Computed values

1. monoclinic Cs3Rb3Zn2O5 (cesium rubidium zinc oxide) (space group Cm, #8): DFT-r2SCAN O 2p orbital occupancy per atom 5.4, occupied O 2p band center relative to the valence band maximum -1.15 eV
2. monoclinic Co2P2O7·2H2O (space group P21/c, #14): r2SCAN+U O 2p orbital occupancy per atom 5.1, occupied O 2p band center relative to the valence band maximum -3.92 eV
3. MnInCr2O6 (space group P1): r2SCAN+U Mn 3d orbital occupancy per atom 4.9, occupied Mn 3d band center relative to the valence band maximum -3.83 eV, In 5s orbital occupancy per atom 0.5, occupied In 5s band center relative to the valence band maximum -5.96 eV, In 5p orbital occupancy per atom 0.7, occupied In 5p band center relative to the valence band maximum -4.68 eV
4. Tl3Mn2VTe6 (space group C2/m): r2SCAN+rVV10 Tl 6s orbital occupancy per atom 1.8, DOS-weighted average of E − EF over occupied Tl 6s states -5.28 eV, Tl 6p orbital occupancy per atom 1.2, Mn 3d orbital occupancy per atom 5.4, DOS-weighted average of E − EF over occupied Mn 3d states -3.50 eV, V 3d orbital occupancy per atom 3.8
5. TaRuTe4 (space group Pmn21): r2SCAN+rVV10 Ru 4d orbital occupancy per atom 7.4, DOS-weighted average of E − EF over occupied Ru 4d states -2.51 eV, Ta 5d orbital occupancy per atom 4.0, DOS-weighted average of E − EF over occupied Ta 5d states -2.65 eV, Te 5s orbital occupancy per atom 1.8, DOS-weighted average of E − EF over occupied Te 5s states -11.41 eV
6. monoclinic CaBiCrO5 (calcium bismuth chromium oxide) (space group P21/c, #14): r2SCAN+U Bi 6s orbital occupancy per atom 1.7, occupied Bi 6s band center relative to the valence band maximum -9.38 eV, Bi 6p orbital occupancy per atom 1.3, occupied Bi 6p band center relative to the valence band maximum -4.73 eV, Cr 3d orbital occupancy per atom 3.9, occupied Cr 3d band center relative to the valence band maximum -4.85 eV
7. tetragonal ordered VW0.5Mo0.5 (space group P4/mmm, #123): DFT-r2SCAN V 3d orbital occupancy per atom 3.9, DOS-weighted average of E − EF over occupied V 3d states -1.58 eV, W 5d orbital occupancy per atom 5.1, DOS-weighted average of E − EF over occupied W 5d states -2.15 eV, Mo 4d orbital occupancy per atom 5.4, DOS-weighted average of E − EF over occupied Mo 4d states -2.12 eV
8. tetragonal Cu-Au-Al compound CuAu6Al (space group I4/mmm, #139): DFT-r2SCAN Cu 3d orbital occupancy per atom 9.8, DOS-weighted average of E − EF over occupied Cu 3d states -2.84 eV, Au 5d orbital occupancy per atom 9.7, DOS-weighted average of E − EF over occupied Au 5d states -4.73 eV, Al 3p orbital occupancy per atom 2.6, DOS-weighted average of E − EF over occupied Al 3p states -4.73 eV
9. BaAg2PuCl8 (space group P-1): r2SCAN+U Ag 4d orbital occupancy per atom 9.9, occupied Ag 4d band center relative to the valence band maximum -1.97 eV, Ba 5p orbital occupancy per atom 6.0, occupied Ba 5p band center relative to the valence band maximum -12.03 eV, Pu 6d orbital occupancy per atom 2.2, Pu 5f orbital occupancy per atom 4.9
10. orthorhombic Pu2Ir5B4 (plutonium iridium boride) (space group Fmmm, #69): DFT-r2SCAN Pu 6d orbital occupancy per atom 2.3, DOS-weighted average of E − EF over occupied Pu 6d states -3.98 eV, Pu 5f orbital occupancy per atom 5.4, DOS-weighted average of E − EF over occupied Pu 5f states -1.16 eV, Ir 5d orbital occupancy per atom 7.8, DOS-weighted average of E − EF over occupied Ir 5d states -4.18 eV
11. rhombohedral C12H28Br12Cu6N4Pb (space group R-3, #148): r2SCAN+rVV10 Pb 6p orbital occupancy per atom 1.1, occupied Pb 6p band center relative to the valence band maximum -3.53 eV, Cu 3d orbital occupancy per atom 9.9, occupied Cu 3d band center relative to the valence band maximum -1.04 eV, C 2p orbital occupancy per atom 2.8, occupied C 2p band center relative to the valence band maximum -7.16 eV
12. monoclinic Fe2Ni8Si (iron nickel silicide) (space group C2/m, #12): DFT-r2SCAN Fe 3d orbital occupancy per atom 6.6, DOS-weighted average of E − EF over occupied Fe 3d states -3.43 eV, Ni 3d orbital occupancy per atom 8.8, DOS-weighted average of E − EF over occupied Ni 3d states -2.33 eV, Si 3p orbital occupancy per atom 3.2, DOS-weighted average of E − EF over occupied Si 3p states -5.05 eV